First-principles data

tetragonal Zn4Co5Ta (P4/mmm, no. 123), fixed TaPd5Zn4 cell / LDA / calculated band gap: 0.0 eV
tetragonal AgGdS2 (I4_1md, no. 109) / r²SCAN (remark: without LO-TO splitting) / highest zone-center phonon frequency: 286 cm⁻¹
orthorhombic Mo11W (Immm, no. 71), applied [001]–[010] shear of +5.4% / PBEsol / density of states within about 0.4 eV of the Fermi level: 0.642 states/eV per atom / energy relative to the unstrained cell: 15.80 meV/atom / shear stress: 6.004 GPa
hexagonal InV2N (P6_3/mmc, no. 194) / PBEsol / lowest optical phonon at the zone centre (negative if imaginary): 68.52 cm⁻¹
rhombohedral Ge3SnSeTe3 (R3m, no. 160) / PBEsol (remark: without LO-TO splitting) / highest zone-center phonon frequency: 172 cm⁻¹
rhombohedral Al5In2As6Sb (R3m, no. 160), -0.75% axial strain in the [1-100] direction / PBEsol / volume: 25 Å³ per atom
rhombohedral SnAsS3 (R-3, no. 148) / LDA (remark: doubtful: it includes the strain energy of another functional's geometry) / formation energy: -0.3 eV per atom
trigonal GaIn7Se4S4 (P3m1, no. 156), +0.75% axial strain in the [0001] direction / HSE06+D3 / lattice constant a: 3.909 Å / lattice constant c: 33.99 Å / density: 4.863 g/cm³ / mean distance to the nearest neighbour: 2.558 Å / shortest distance from In to its first shell of neighbours: 2.524 Å / longest distance from In to its first shell of neighbours: 2.797 Å
hexagonal NiCaO3 (P6_3mc, no. 186) / RPA@r2SCAN / formation energy: -1.8 eV per atom
monoclinic ZnHgBe2TeSe3 (Cm, no. 8), +1.6% (001) biaxial strain / PBEsol / mean electron effective mass: 0.10 electron masses
monoclinic C3H3BrN2S3 (P2_1/m, no. 11) / rVV10 / volume: 16 Å³ per atom
rhombohedral Cu5PtCo (R3m, no. 160) / EAM (force field) / elastic constant C44: 40.01 GPa / Poisson's ratio (Hill average): 0.350 / longitudinal speed of sound in a polycrystal: 4.194 km/s / transverse speed of sound in a polycrystal: 2.013 km/s / elastic Debye temperature: 294.1 K